{"compound": "CeK₂Te₃O₁₂", "space_group": "R3̄m, rhombohedral", "method": "r2SCAN with spin–orbit coupling", "valence spin splitting [meV]": 0.00, "valence spin splitting coefficient α [eV Å]": 0.00, "conduction spin splitting [meV]": 0.00, "conduction spin splitting coefficient α [eV Å]": 0.00}
{"compound": "Pb₂Cs₃Br₄Cl₃", "space_group": "Imm2, orthorhombic", "method": "r2SCAN+rVV10 shifted to the HSE06 gap", "theoretical onset above band gap [eV]": 0.00, "onset of direct absorption at 10 per μm [eV]": 3.52, "direct absorption at 589 nm [per μm]": 0.00, "efficiency of an ideal solar cell 0.5 μm thick by direct absorption [%]": 7.9}
{"compound": "TaMgLaSrO₆", "space_group": "Pc, monoclinic", "method": "r2SCAN", "hole mass (at 5° from the normal to the bc plane) [m_e]": 6.1, "hole mass (along b) [m_e]": 6.5, "hole mass (at 5° from c) [m_e]": 8.2}
{"compound": "CrCu₂F₆", "space_group": "Pnnm, orthorhombic", "method": "r2SCAN+U", "elastic constant (C44) [GPa]": 23.4, "elastic constant (C55) [GPa]": 14.5, "elastic constant (C66) [GPa]": 16.1}
{"compound": "Pd₃Ba₂As₃", "space_group": "Immm, orthorhombic", "method": "r2SCAN", "states at the Fermi level [per eV per atom]": 0.33}
{"compound": "C₁₈H₁₅NO₃", "space_group": "P1̄, triclinic", "method": "r2SCAN+rVV10", "mean Bader charge (C) [e]": 0.19, "mean Bader charge (H) [e]": 0.10, "mean Bader charge (O) [e]": -1.21, "mean Bader charge (N) [e]": -1.31}
{"compound": "ordered Mg₀.₅Cd₀.₅SnAs₂", "space_group": "I4̄, tetragonal", "method": "GW (G₀W₀@r2SCAN)", "theoretical least direct gap [eV]": 0.90, "quasiparticle weight at valence top": 0.74, "quasiparticle weight at conduction bottom": 0.76, "theoretical band gap with spin-orbit coupling [eV]": 0.82, "theoretical least direct gap with spin-orbit coupling [eV]": 0.82}
{"compound": "Al₃Pd₄Hf", "space_group": "R3̄m, rhombohedral", "method": "r2SCAN", "unscreened plasma energy of free electrons [eV]": 5.24, "least unscreened plasma energy over polarisations [eV]": 5.18, "lowest plasmon [eV]": 15.87, "plasmonic quality −ε1/ε2 at 633 nm": 0.07, "sunlight absorbed by an opaque piece [%]": 42, "daylight through a 10 nm film [%]": 29}
{"compound": "PuAgSrS₃", "space_group": "Cmcm, orthorhombic", "method": "r2SCAN", "mean Bader basin volume (Ag) [Å³]": 18.9, "mean Bader basin volume (Sr) [Å³]": 19.5, "mean Bader basin volume (Pu) [Å³]": 20.1, "mean Bader basin volume (S) [Å³]": 28.3}
{"compound": "Ga₃Ni₁₂Nb", "space_group": "P4/mmm, tetragonal", "method": "r2SCAN", "remark": "metallic, and in good metals electrons carry most of the heat", "bulk over shear modulus": 2.17, "longitudinal sound speed [km/s]": 6.06, "transverse sound speed [km/s]": 3.24, "mean sound speed [km/s]": 3.62, "Debye temperature [K]": 480, "minimum lattice thermal conductivity [W/(m K)]": 1.4}
{"compound": "HfZrZn6", "space_group": "P-6m2", "method": "r2SCAN", "elastic constant (C11) [GPa]": 145, "elastic constant (C12) [GPa]": 118, "elastic constant (C13) [GPa]": 76.9, "elastic constant (C33) [GPa]": 201, "elastic constant (C44) [GPa]": 51.1}
{"compound": "Ca3RuO6", "space_group": "P21/c", "method": "r2SCAN", "elastic constant (C11) [GPa]": 199, "elastic constant (C12) [GPa]": 107, "elastic constant (C13) [GPa]": 77.4, "elastic constant (C22) [GPa]": 231, "elastic constant (C23) [GPa]": 78.6, "elastic constant (C33) [GPa]": 215}
{"compound": "Ni₂Sc₂Ca", "space_group": "P4/mbm, tetragonal", "method": "r2SCAN", "field gradient Vzz (Ca) [×10²¹ V/m²]": 5.07, "field gradient's asymmetry (Ca)": 0.00, "quadrupole coupling size (Ca) [MHz]": 5.00, "highest NQR line (Ca) [MHz]": 1.07, "field gradient Vzz (Sc) [×10²¹ V/m²]": 3.08, "field gradient's asymmetry (Sc)": 0.03}
{"compound": "PtNi₂Fe₆", "space_group": "C2/m, monoclinic", "method": "r2SCAN", "elastic constant (C11) [GPa]": 299, "elastic constant (C12) [GPa]": 179, "elastic constant (C13) [GPa]": 118, "elastic constant (C22) [GPa]": 194, "elastic constant (C23) [GPa]": 187, "elastic constant (C33) [GPa]": 268}
{"compound": "MoSeBr3", "space_group": "P2/c", "method": "r2SCAN+U+rVV10", "field gradient Vzz (Mo) [×10²¹ V/m²]": -3.14, "field gradient's asymmetry (Mo)": 0.25, "quadrupole coupling size (Mo) [MHz]": 1.67, "highest NQR line (Mo) [MHz]": 0.496, "field gradient Vzz (Se) [×10²¹ V/m²]": 27.5, "field gradient's asymmetry (Se)": 0.07}
{"compound": "IrCoBaO₆", "space_group": "P312, trigonal", "method": "r2SCAN+U", "quadrupole coupling size (Co) [MHz]": 15.5, "highest NQR line (Co) [MHz]": 3.27, "field gradient Vzz (O) [×10²¹ V/m²]": 6.21, "field gradient's asymmetry (O)": 0.83, "quadrupole coupling size (O) [MHz]": 3.85, "highest NQR line (O) [MHz]": 1.05}